Calculated properties

Task: estimate the r²SCAN+rVV10 result for a surface N atom (bonded to 2 H and Si, and to Hf of the adsorbate; donating an H bond to N; 0.1 Å above the adsorbate-free surface's top heavy atom; one of 3 alike) beside the adsorbed product of the step N-HfCl3* + N2H4 → N-HfCl2(NHNH2)* + HCl (earlier: HfCl4 binds at N-H and loses Cl as HCl) on Si3N4(0001) (β phase, NH2: 6.0 nm⁻², NH: 6.0 nm⁻²) (coverage 0.67 × 10¹⁴ cm⁻²) (remark: the product may have lower forms).
Answer: shortest bond length N-H 1.01 Å, longest bond length N-H 1.02 Å, bond length N-Si 1.74 Å, bond length N-Hf (to the adsorbate) 2.43 Å and hydrogen-bond length from H to its acceptor (donated to N) 2.25 Å